## isolated neutral Ar–K diatomic system, lowest electronic state found, classical scattering by the repulsive part of the potential, by centre-of-mass energy
scalar-relativistic CCSD(T) results
remark: not checked against measurements
momentum-transfer cross section (at 100 eV): 3.83 Å²
momentum-transfer cross section (at 300 eV): 2.08 Å²
momentum-transfer cross section (at 1000 eV): 0.919 Å²
momentum-transfer cross section (at 3000 eV): 0.395 Å²